Calculated properties

| formula | symmetry | method | result |
|---|---|---|---|
| MgNiSn3 | #12 | r2SCAN | Re ε_r at 633 nm wavelength -13; imaginary part of the dielectric function at 633 nm 23 |
| Ge4La2Pt3Zr | #115 | r2SCAN | volume 20.4 A^3/atom |
| Ba2Cd3In | #8 | r2SCAN | electronic density of states at the Fermi level N(E_F) 0.62 per eV per atom |
| AgCrP2Se6 | #5 | r2SCAN+rVV10 shifted to the HSE06 gap | refractive index in the long-wavelength limit 3.00; electronic contribution to the dielectric constant 9.01; index of refraction at 589 nm 3.47; optical birefringence (λ → ∞) 0.600; birefringence (λ = 589 nm) 0.929; direct absorption edge (α = 1 μm⁻¹) 1.62 eV |